DFT results

Calculations on a Ga atom (bonded to 4 O; 3.22 Å from the defect) at an O vacancy holding one H (charge -1; as H on metal; the missing O was bonded to 1 Ga and 2 Zn; nearest metals Ga at 1.7 Å, Zn at 1.9 Å, Zn at 2.1 Å, Ga at 3.2 Å and Ga at 3.6 Å) in amorphous form of InGaZnO4 with r2SCAN meta-GGA (remark: such values missed their lab check; a learned potential made the glass; it may ionize in a larger cell; metals trap two of the electrons, and in HSE06 such forms are almost never as stable as charge +1) yield a ⁷¹Ga quadrupolar coupling constant C_Q of -28.3 MHz and an electric field gradient asymmetry parameter of 0.29.